DFT results

Calculations on InCuPb<sub>2</sub>O<sub>3</sub>S (P4/nmm) with PBEsol yield an onset of strong absorption (10 per μm) of 1.626 eV, a reflectance at 589 nm of 31.19 %, a refractive index at 589 nm of 3.255, an extinction coefficient at 589 nm of 0.903, a refractive index at 193 nm of 1.829 and an extinction coefficient at 193 nm of 2.061.

With WC, we obtain for beta-Sn (I41/amd) (-1.2% uniaxial strain along [001]) a density of states within about 0.2 eV of the Fermi level of 0.470 states/eV per atom and a mean Fermi velocity of 13.01 10⁵ m/s.

Calculations on GaYO<sub>3</sub> (Imma) with HSE06 yield a volume of 11.0 Å³ per atom.

With MACE-MPA-0 (machine-learned potential), we obtain for PbIn<sub>2</sub>HgI<sub>3</sub>Cl (P-1) (ordering with P1 symmetry, 47% of pairs unlike) a volume of 39.6 Å³ per atom.

Calculations on CuCo<sub>4</sub>Zr (F-43m) (parallel (FM) spin order) with PBEsol yield a lattice constant a of 6.643 Å, a density of 8.850 g/cm³ and a mean distance to the nearest neighbour of 2.474 Å.

With LDA, we obtain for SrLa3Mg4 (Cmmm) a density of states within about 0.4 eV of the Fermi level of 1.065 states/eV per atom.

With r2SCAN+rVV10, we obtain for Nb7Ge (Pm-3) a density of states within about 0.2 eV of the Fermi level of 0.787 states/eV per atom.

Calculations on Ni<sub>6</sub>Pt<sub>4</sub>YLa (Immm) (spin-unpolarized) with HSE06 (remark: doubtful: it includes the strain energy of another functional's geometry) yield an energy relative to the ferromagnetic start of 260.3 meV per Ni atom.

Calculations on TcOF<sub>4</sub> (C2/c) with r2SCAN+rVV10 yield a mean distance from the Tc site to its 5 nearest neighbours of 1.812 Å.

With PET-OMat-S (machine-learned potential), we obtain for Sn<sub>3</sub>Te<sub>2</sub>Se (R32) a formation energy of -0.22 eV per atom.

Calculations on Ni<sub>3</sub>PtSi<sub>2</sub> (P-6m2) (P = 1.5 GPa) with TM yield a volume of 11.7 Å³ per atom.

Calculations on Cs2NiF4 (I4/mmm) with HSEsol (remark: doubtful) yield a hole mass (harmonic mean over directions) of 9.097 m_e.

With r²SCAN, we obtain for WFe6Ir (P4/mmm) a density of states within about 0.2 eV of the Fermi level of 0.479 states/eV per atom, a spin polarisation near the Fermi level of -4.04 % and a largest spin moment on one atom of 2.876 μB.

Calculations on AuAg2Se2 (C2/m) with LDA (remark: doubtful: it includes the strain energy of another functional's geometry) yield a formation energy of 0.15 eV per atom.

Calculations on Ga<sub>2</sub>Co<sub>4</sub>TaMg (P4/mmm) with PBEsol yield a formation energy of -0.28 eV per atom.

With GFN1-xTB (tight binding), we obtain for TaMo<sub>2</sub>TiS<sub>8</sub> (P-6m2) (ε_[1-100] = +1.6%, uniaxial) (remark: doubtful: it relaxed to a cell whose proportions differ from the given one's by over 8%) a volume of 17.6 Å³ per atom.